DFT results

formula  case  method  remark  result
SiF4/TiN(100) adsorption system with a bare substrate  associative (non-dissociative) adsorption at 0.86 nm⁻²  r²SCAN+rVV10  -  net charge of the adsorbed species by Bader partitioning -0.10 e; ΔΦ 0.57 eV
cyclo[CH2CH2CH2CH2CH2CH] adsorbed on Mo/N-terminated β-Mo2N(001)  -  rev-vdW-DF2  -  net charge of the adsorbed species by Bader analysis -0.42 e; adsorption-induced work function change at a coverage of one adsorbate per 1.08 nm² -0.48 eV; highest adsorbate normal-mode frequency (harmonic approximation) 2984 1/cm
HfF4 adsorbed on dehydrated a-SiO2 with strained, exposed Si sites and a free OH density of 1.4 nm⁻²  associative (non-dissociative) adsorption at 0.69 nm⁻²  r²SCAN+rVV10  partly dissociated, with a bond stretched by over 18%; one small patch, and a learned potential made the glass; the surface is metastable, as it has a lower form; at best metastable, as a reacted form is lower in r2SCAN+rVV10  net charge of the adsorbed species by Bader partitioning -0.18 e; ΔE_vac on adsorption -0.01 eV
W(NtBu)2(NMe2)2 adsorbed on β-Si3N4(0001) with 6.0 NH2 and 6.0 NH per nm²  associative (non-dissociative) adsorption at 0.67 nm⁻²  r²SCAN+rVV10  -  net charge of the adsorbed species by Bader partitioning -0.01 e; ΔE_vac on adsorption -0.06 eV